Computed values

We ran r²SCAN+rVV10 on triclinic C$_{7}$H$_{12}$ClCuN$_{5}$O$_{6}$ (P$\bar{1}$) and found that its m*$_{DOS}$ (electrons) is 8.4 m_0, its conduction band effective density of states N$_{c}$ at 300 K is 6.1e+20 cm^-3, its CB1–CB2 separation within the CBM spin channel is 0.00 eV, its energy of the opposite-spin conduction band minimum above the CBM is 0.24 eV, its m$_{h}$* is 48 m_0 and its valence-band density-of-states effective mass is 13 m_0.

When monoclinic AgPtF$_{5}$ (C2/c) is calculated with r2SCAN, the m*$_{DOS}$ (electrons) is 4.9 m_0, the conduction band effective density of states N$_{c}$ at 300 K is 2.7e+20 cm^-3, the energy offset of the second conduction band from the first is 1.52 eV, the m$_{h}$* is 5.9 m_0, the valence-band density-of-states effective mass is 14 m_0 and the effective valence band density of states (300 K) is 1.3e+21 cm^-3.